Computed values

Formula	Case	Method	Remark	ΔE_TS relative to the clean surface (gas-phase reference for both) [eV]
reaction Ru(hfac)2(CO)2* → Ru(CF3C(O)CC(CF3)O)(hfac)(CO)2* + H* on Ru(0001) precovered with 3.8 CO per nm²	1.59 nm² cell, hfac: hexafluoroacetylacetonate	RPBE//rev-vdW-DF2	the barrier may be too high, as the path starts above the reactants' lowest state	1.67